Calculated properties

NiAu2O2 (space group R-3m) by r²SCAN => volume 12.8 Å^3/atom
AgZn2AlO4 (space group I-42m) by r²SCAN => volume 12.1 Å^3/atom
AgInGeSe2S2 (space group C2) by r²SCAN => volume 26.4 Å^3/atom
Zn3Be10S13 (space group P63) by r²SCAN => volume 15.6 Å^3/atom
Ba5SrIn4O12 (space group Cmmm) by HSE06 => volume 16.9 Å^3/atom
Y₂Pt₄GaPb (space group No. 164) by GGA-PBEsol => volume 19.5 Å^3/atom
Ta₁₁Se₂S₃ (space group No. 11) by r2SCAN+rVV10 => volume 17.3 Å^3/atom
ZnIn₄Al₂SiP₈ (space group No. 3) by r2SCAN+rVV10 => volume 22.3 Å^3/atom
Hf₈In₂Al₂N₅ (space group No. 166) by r²SCAN => volume 15.4 Å^3/atom
PtMo₂O₈ (space group No. 58) by HSE06 => volume 16.5 Å^3/atom
IrSnGe₃ (space group No. 152) by r²SCAN => volume 18.8 Å^3/atom
PtW₇F₄₈ (space group No. 6) by r2SCAN+rVV10 => volume 13.5 Å^3/atom